First-principles data

Within r²SCAN, ZnLu2O4 (space group I4/mmm) (remark: doubtful: it includes the strain energy of another functional's geometry) is found to have a formation energy of -2.86 eV atom⁻¹.

Within DFT-LDA, AgInCl4 (space group C2/m) (biaxially strained by +0.75% in the (100) plane) is found to have a strain-induced change in total energy of 0.538 meV per atom and an average in-plane normal stress (+ tensile, − compressive) of 0.495 GPa.

In3V3N8 (space group Pm) (biaxially strained by +3.6% in the (001) plane) was studied in PET-OMAD-S (machine-learned potential), where its volume equals 14.8 Å³ per atom.

Within GGA-PBEsol, Li4Fe4As3Bi (space group P4mm) is found to have a volume of 15.1 Å³ per atom.

Zr3Ta5C8 (space group R-3m) (uniaxial strain ε = +1.6% along [0001]) was studied in GGA-PBEsol, where its volume equals 11.6 Å³ per atom.

In2AlAsSb2 (space group Pm) (+1% biaxial strain in the (010) plane) was studied in GGA-PBE, where its strain-induced change in total energy equals 1.760 meV per atom and its average in-plane normal stress (+ tensile, − compressive) equals 0.888 GPa.

CuGaSn2O6 (space group R3) was studied in SevenNet-0 (machine-learned potential), where its lowest zone-center optical phonon frequency (negative if imaginary) equals 93.58 1/cm.

Ru3Ni (space group Pmmm) (at 5 GPa) was studied in GGA-PBEsol, where its a equals 2.628 angstrom, its lattice constant b equals 3.686 angstrom, its lattice parameter c equals 5.157 angstrom, its theoretical density equals 12.03 g/cm³, its average nearest-neighbor distance ⟨dNN⟩ equals 2.538 angstrom and its shortest Ru nearest-neighbour distance equals 2.498 angstrom.

Within r²SCAN, SnGe2Si3N8 (space group C2) (remark: doubtful) is found to have a formation energy of -0.57 eV atom⁻¹.

Within r²SCAN, Ba3SrTi2O8 (space group Amm2) (in the Ba3SrZr2O8 lattice) (remark: doubtful) is found to have a CBM effective mass of 0.80 mₑ.

Within MACE-MPA-0 (machine-learned potential), Pb3Hg2Te5 (space group C2/m) (biaxially strained by +2.4% in the (100) plane) is found to have a strain-induced change in total energy of 4.996 meV per atom and an average in-plane normal stress (+ tensile, − compressive) of 0.400 GPa.

Within PET-OMat-S (machine-learned potential), Ge7Si5 (space group R3) is found to have a formation energy of 0.02 eV atom⁻¹.